formula & case & method & remark & stable net charge for E$_{F}$ anywhere between E$_{v}$ and E$_{c}$ of bixbyite In$_{2}$O$_{3}$ [e] \\
\hline
interstitial H defect in the near-interface region of an amorphous Al$_{2}$O$_{3}$/bixbyite In$_{2}$O$_{3}$(001) stack & 0.9 Å into the bixbyite In2O3 from interface 1, bonded to 1 O at charge +1, bonded to 1 Al + 1 In at charge -1 & HSE06 & one site in one model; shallow levels aren't counted; includes a wider rearrangement of the stack; its depth differs with its charge & 1 \\